DFT results

| Formula | Symmetry | Case | Functional | Remark | Result | experiment |
|---|---|---|---|---|---|---|
| Ti2Fe2RhPtAl2 | P-4m2 | - | PET-OMat-S (machine-learned potential) | - | Voigt–Reuss–Hill shear modulus 84.07 GPa; Hill-averaged Young's modulus 219.7 GPa; stiffness matrix element C11 311.9 GPa; stiffness matrix element C12 104.6 GPa; stiffness matrix element C13 151.0 GPa; stiffness matrix element C33 265.6 GPa | - |
| Mg₃CdBe₃S₇ | R3m | - | PET-OMAD-S (machine-learned potential) | - | Voigt–Reuss–Hill shear modulus 24.36 GPa; Hill-averaged Young's modulus 65.17 GPa; stiffness matrix element C11 99.83 GPa; stiffness matrix element C12 45.13 GPa; stiffness matrix element C13 42.77 GPa; stiffness matrix element C33 148.6 GPa | - |
| AlCuTi₂ | P2₁/m | - | EAM (force field) | doubtful: it relaxed to a cell whose proportions differ from the given one's by over 8% | Voigt–Reuss–Hill shear modulus 25.79 GPa; Hill-averaged Young's modulus 69.29 GPa; polycrystalline Poisson's ratio ν (Hill average) 0.343; longitudinal sound speed in the polycrystalline material 4.735 km s⁻¹; polycrystalline transverse sound velocity 2.312 km s⁻¹; Debye characteristic temperature from elastic data 306.7 K | - |
| PbAuSb | F-43m | - | PET-OMat-S (machine-learned potential) | - | Voigt–Reuss–Hill shear modulus 7.11 GPa; Hill-averaged Young's modulus 20.46 GPa; stiffness matrix element C11 82.72 GPa; stiffness matrix element C12 41.89 GPa; stiffness matrix element C44 2.85 GPa; polycrystalline Poisson's ratio ν (Hill average) 0.439 | - |
| Ni₄PdIr₃ | Pmm2 | - | PET-OMat-S (machine-learned potential) | - | Voigt–Reuss–Hill shear modulus 103.1 GPa; Hill-averaged Young's modulus 269.0 GPa; polycrystalline Poisson's ratio ν (Hill average) 0.305; longitudinal sound speed in the polycrystalline material 4.990 km s⁻¹; polycrystalline transverse sound velocity 2.643 km s⁻¹; Debye characteristic temperature from elastic data 374.9 K | - |
| MgIn2Se2S2 | C2 | - | MACE-MPA-0+D3(BJ) (machine-learned potential) | - | Voigt–Reuss–Hill shear modulus 17.52 GPa; Hill-averaged Young's modulus 45.43 GPa; polycrystalline Poisson's ratio ν (Hill average) 0.297; longitudinal sound speed in the polycrystalline material 3.768 km s⁻¹; polycrystalline transverse sound velocity 2.025 km s⁻¹; Debye characteristic temperature from elastic data 226.0 K | - |
| InZnCsCl₆ | P312 | - | PBEsol | - | Voigt–Reuss–Hill shear modulus 7.58 GPa; Hill-averaged Young's modulus 20.11 GPa; stiffness matrix element C11 36.92 GPa; stiffness matrix element C12 17.06 GPa; stiffness matrix element C13 12.77 GPa | - |
| PbGeS2 | P4/mmm | - | GAM | - | Voigt–Reuss–Hill shear modulus 31.63 GPa; Hill-averaged Young's modulus 77.93 GPa; stiffness matrix element C11 88.60 GPa; stiffness matrix element C12 37.31 GPa; stiffness matrix element C13 19.24 GPa | - |
| HgSbP | R3m | - | PBEsol | - | Voigt–Reuss–Hill shear modulus 8.07 GPa; Hill-averaged Young's modulus 21.98 GPa; stiffness matrix element C11 59.16 GPa; stiffness matrix element C12 30.96 GPa; stiffness matrix element C13 18.67 GPa; stiffness matrix element C33 22.52 GPa | - |
| AlAs | Pa-3 | on the lattice of GaAs | GFN1-xTB (tight binding) | - | Voigt–Reuss–Hill shear modulus 28.03 GPa; Hill-averaged Young's modulus 65.06 GPa; stiffness matrix element C11 72.52 GPa; stiffness matrix element C12 11.66 GPa; stiffness matrix element C44 26.53 GPa; polycrystalline Poisson's ratio ν (Hill average) 0.161 | unstrained AlAs (F-43m): shear modulus = 42.4 GPa, Young's modulus = 116 GPa, Poisson's ratio = 0.27 |
| Ga5P2AsSb2 | I-4m2 | on the lattice of In5P2AsSb2 | r2SCAN | - | Voigt–Reuss–Hill shear modulus 29.03 GPa; Hill-averaged Young's modulus 58.46 GPa; stiffness matrix element C11 60.16 GPa; stiffness matrix element C12 -3.07 GPa; stiffness matrix element C13 2.12 GPa; stiffness matrix element C33 55.19 GPa | - |
| GeCu₃O₄ | Pc | - | SevenNet-0 (machine-learned potential) | - | Voigt–Reuss–Hill shear modulus 15.06 GPa; Hill-averaged Young's modulus 41.93 GPa; polycrystalline Poisson's ratio ν (Hill average) 0.392; longitudinal sound speed in the polycrystalline material 3.931 km s⁻¹; polycrystalline transverse sound velocity 1.657 km s⁻¹; Debye characteristic temperature from elastic data 241.1 K | - |